Simulation summary

Task: estimate the optB88-vdW result for FeNi4 (100) (C2/m, no. 12) (10.8 Å film) (remark: doubtful: it includes the strain energy of another functional's geometry).
Answer: surface formation energy 2.70 J/m²

Task: estimate the EAM (force field) result for bcc V (110) (12.6 Å film).
Answer: surface formation energy 2.12 J/m²
Experimentally, V (bcc, Im-3m) has a mean surface energy of 2.5 J/m².

Q: What does DFT (PBE) give for InN2Sc (110) (P4/mmm, no. 123) (4.6 Å film) (remark: doubtful: it includes the strain energy of another functional's geometry)?
A: The surface formation energy is 0.81 J/m².

Task: estimate the r2SCAN+rVV10 result for the (100) surface of AgInCuSn (Pmn21) (6.2 Å film) (remark: doubtful: it includes the strain energy of another functional's geometry).
Answer: surface formation energy 0.87 J/m²

Q: What does PET-OMat-S (machine-learned potential) give for B2 ClK (110) (Pm-3m, no. 221) (8.1 Å film)?
A: The surface formation energy is 0.18 J/m².
When ClK (Fm-3m) is measured, the surface energy is 0.11 J/m² (298 K).

Task: estimate the PET-OMAD-S (machine-learned potential) result for pyrite-type CuSe2 (110) (8.7 Å film).
Answer: surface formation energy 0.46 J/m²

Q: What does DFT (PBEsol) give for CsCl-type CuY (110) (9.7 Å film)?
A: The surface formation energy is 1.18 J/m².

Q: What does PET-OMat-S (machine-learned potential) give for L12 AuPd3 (111) (6.8 Å film)?
A: The surface formation energy is 1.21 J/m².

Task: estimate the DFT (PBEsol) result for MnP-type PtSi (100) (11.2 Å film).
Answer: surface formation energy 1.76 J/m²

Q: What does DFT (PBEsol) give for the (100) surface of KCu3S2 (C2/m) (19.8 Å film)?
A: The surface formation energy is 0.53 J/m².

Task: estimate the CHGNet 0.3.0 (machine-learned potential) result for fcc Ti (111) (9.5 Å film).
Answer: surface formation energy 0.62 J/m²
When Ti (P63/mmc) is measured, the mean surface energy is 1.7 J/m².

Q: What does PET-MAD-S 1.6 (machine-learned potential) give for the (11-20) surface of InAlN2 (P3m1) (8.3 Å film)?
A: The surface formation energy is 1.56 J/m².

Q: What does PBE+D4 give for Al4C2Si (11-20) (R-3m, no. 166) (8.9 Å film) (remark: doubtful: it includes the strain energy of another functional's geometry)?
A: The surface formation energy is 1.44 J/m².

Task: estimate the DFT-LDA result for CoSiTi (010) (Pnma, no. 62) (3.7 Å film) (remark: doubtful: it includes the strain energy of another functional's geometry).
Answer: surface formation energy 2.85 J/m²

Q: What does SevenNet-0 (machine-learned potential) give for AsIn3PSb (100) (Imm2, no. 44) (11.1 Å film)?
A: The surface formation energy is 0.37 J/m².

Q: What does PBE+D3(BJ) give for FeB-type LaSi (001) (8.9 Å film) (remark: doubtful: it includes the strain energy of another functional's geometry)?
A: The surface formation energy is 1.46 J/m².